Simulation summary

Task: estimate the r²SCAN+rVV10 result for the band of the O-H stretch of weakly hydrogen-bonded OH bonded to Si (one mode per cell) at the reacting site after the step O-H* + O-MoOCl3* → (O)2MoOCl2* + HCl (earlier: MoOCl4 binds at O-H and loses Cl as HCl) on amorphous SiO2 surface with 4.1 OH groups per nm² (1.5 nm² per periodic cell) (remark: one small patch, and a learned potential made the glass; the product may have lower forms).
Answer: average bond length for the stretching mode 0.972 Å, Cartesian force constant of the bonded pair projected onto the bond axis 44.4 eV/Å² and length of the H···Cl hydrogen bond 2.32 Å